Simulation summary

compound; space group; method; lowest zone-center optical phonon frequency (negative if imaginary) [cm^-1]
cubic Ca3Ni4In4; I-43m; PET-OMat-S (machine-learned potential); 48.01
Cr2Rh5; C2/c; MACE-MPA-0 (machine-learned potential); 113.6